First-principles data

* rock-salt rubidium bromide (space group Fm-3m), (001) face, slab thickness = 10.2 Å: LDA (VWN) (remark: doubtful: it includes the strain energy of another functional's geometry) surface formation energy 0.15 J m⁻²
* Ba2Li2CS (space group P-6m2): GGA-PBEsol theoretical largest energy gap near the Fermi level 0.439 eV, theoretical energy separation between the highest filled and lowest empty states 0.439 eV
* SbVSe4 (space group P-6m2), W substituting for V, under +2% of biaxial strain in the (0001) plane (on the ordered crystal's own axes), 1 in 4: GGA-PBE (remark: doubtful) total magnetic moment per cell 2.537 μ_B
* MgRh6As4 (space group P-6m2), iron at the rhodium position (4-fold site), 1/18 substitution: GGA-PBEsol density of states within about 0.4 eV of the Fermi energy 0.491 states/eV per atom
* hexagonal LiO (space group P63/mmc), F substituting for O, 1 in 16: GGA-PBEsol (remark: doubtful: it includes the strain energy of another functional's geometry) ΔE_sub -1.79 eV
* ordered RuGe0.5Si0.5 (space group P21), (100) face, slab thickness = 4.8 Å: r²SCAN surface formation energy 1.80 J m⁻²
* Hg3ZnS2Te2 (space group Cm): GGA-PBEsol ΘD (elastic) 166.3 K
* TaMoSe4 (space group Cm), nanosheet, 5L: r2SCAN+rVV10 WF 5.69 eV
* Ge13Si (space group R3m), neutral germanium vacancy (site 4 of 13), supercell of 42 atoms, under germanium-rich conditions: r²SCAN (remark: doubtful) defect formation energy 2.78 eV
* 2H-aluminum monophosphide, (11-20) face, slab thickness = 9.7 Å: r²SCAN surface formation energy 0.95 J m⁻²
* delafossite AgRhO2: HSE theoretical minimum direct band gap 2.456 eV
* LuScSbBi (space group R3m): WC formation energy -0.88 eV atom⁻¹